First-principles data

GGA-PBEsol run on L12 Ni3Sn, (111) face, 8.5 Å slab finished: E_surf = 1.65 J m-2
r²SCAN run on NiSi2P3 (Imm2), (100) face, 5.2 Å slab finished: E_surf = 1.03 J m-2
HSE run on YIrGe (Pnma), (110) face, 7.2 Å slab (remark: doubtful: it includes the strain energy of another functional's geometry) finished: E_surf = 1.88 J m-2
BEEF-vdW run on CoPd2 (Immm), (001) face, 4.0 Å slab finished: E_surf = 1.60 J m-2
r²SCAN run on MgSc5Pt4 (P4/mmm), (101) face, 9.8 Å slab finished: E_surf = 1.65 J m-2
MACE-MPA-0 (machine-learned potential) run on Cs3ReO4 (I-42m), (100) surface, 10.1 Å film finished: E_surf = 0.27 J m-2
LDA (VWN) run on Zr4TiIn3 (I4/mmm), (100) surface, 10.8 Å film (remark: doubtful: it includes the strain energy of another functional's geometry) finished: E_surf = 1.65 J m-2
HSE run on layered perovskite distrontium ruthenate (I4/mmm), (001) face, 12.7 Å slab (remark: doubtful: it includes the strain energy of another functional's geometry) finished: E_surf = 0.73 J m-2
MACE-MPA-0 (machine-learned potential) run on FeCoNi (P4/mmm), (110) face, 3.5 Å slab finished: E_surf = 2.19 J m-2
HISS run on Fr2HgF2Cl2 (I4/mmm), (100) surface, 9.9 Å film (remark: doubtful: it includes the strain energy of another functional's geometry) finished: E_surf = 0.16 J m-2
MEAM (force field) run on TiNi2 (P63/mmc), (10-10) face, 8.1 Å slab finished: E_surf = 2.73 J m-2
r2SCAN+SOC run on ordered BeHg0.5Zn0.5Te2 (P3m1), (11-20) face, 6.3 Å slab (remark: doubtful: it includes the strain energy of another functional's geometry) finished: E_surf = 0.20 J m-2
r²SCAN run on Al6P5Sb (C2), (100) surface, 17.7 Å film finished: E_surf = 1.00 J m-2
HSE run on Au6Ag5In (Immm), (001) surface, 6.1 Å film (remark: doubtful: it includes the strain energy of another functional's geometry) finished: E_surf = 0.96 J m-2
r²SCAN run on Ti3Ga (Pmmn), (100) face, 9.2 Å slab finished: E_surf = 2.03 J m-2
HSE run on Sc3Ru2Au (P4/mmm), (101) face, 12.3 Å slab (remark: doubtful: it includes the strain energy of another functional's geometry) finished: E_surf = 2.11 J m-2
MACE-MPA-0 (machine-learned potential) run on CoPtNiAl (R3m), (11-20) surface, 6.7 Å film finished: E_surf = 1.69 J m-2
PET-OMat-S (machine-learned potential) run on MoZn3 (Pm-3m), (111) face, 6.6 Å slab finished: E_surf = 1.68 J m-2
HSE run on Ba2SrSb2 (P-3m1), (10-11) surface, 12.3 Å film (remark: doubtful: it includes the strain energy of another functional's geometry) finished: E_surf = 0.41 J m-2
r²SCAN run on tetragonal yttrium niobate, (001) face, 5.4 Å slab finished: E_surf = 0.97 J m-2
r²SCAN run on Pu2Pt2In (P4/mbm), (100) face, 7.6 Å slab (remark: not the ground state; doubtful: it includes the strain energy of another functional's geometry) finished: E_surf = 1.29 J m-2
r²SCAN run on VTaC2 (C2/m), (100) face, 6.5 Å slab finished: E_surf = 1.54 J m-2
MS-B86bl run on Ag3Cu (P-6m2), (11-20) face, 8.4 Å slab (remark: doubtful: it includes the strain energy of another functional's geometry) finished: E_surf = 0.94 J m-2
HISS run on IrCo (I41/amd), (001) surface, 9.3 Å film (remark: doubtful: it includes the strain energy of another functional's geometry) finished: E_surf = 2.66 J m-2
rev-vdW-DF2 run on Cu2CdSiSe3Te (Cm), (010) surface, 8.2 Å film (remark: doubtful: it includes the strain energy of another functional's geometry) finished: E_surf = 0.53 J m-2
HSE12 run on Zr3Ru2Si4 (C2/m), (010) surface, 8.0 Å film (remark: doubtful: it includes the strain energy of another functional's geometry) finished: E_surf = 2.29 J m-2
PET-MAD-S 1.6 (machine-learned potential) run on Sc3TiIr4 (P4/mmm), (110) face, 6.6 Å slab finished: E_surf = 2.12 J m-2
PET-OMat-S (machine-learned potential) run on NiCu (P63/mmc), (10-10) face, 8.6 Å slab finished: E_surf = 1.84 J m-2
PET-OMAD-S (machine-learned potential) run on low-cristobalite AlPO4 (C2221), (110) surface, 5.1 Å film finished: E_surf = 0.55 J m-2
PET-OMAD-S (machine-learned potential) run on InAl2C (P63/mmc), (10-10) face, 8.1 Å slab finished: E_surf = 1.07 J m-2
r²SCAN run on lanthanum monogermanide (Cmcm), (100) face, 6.8 Å slab finished: E_surf = 1.29 J m-2
r²SCAN run on Ba2CrO3F (P4/nmm), (100) surface, 5.9 Å film finished: E_surf = 0.97 J m-2